Calculations on Al6Ni (10-10) (R-3) (10.5 Å thick film) with r²SCAN yield an average nearest-neighbour interatomic distance of 2.523 Å, a height difference between the highest and lowest nuclei in the film of 9.772 Å and a minimum distance between any two atoms of 2.342 Å.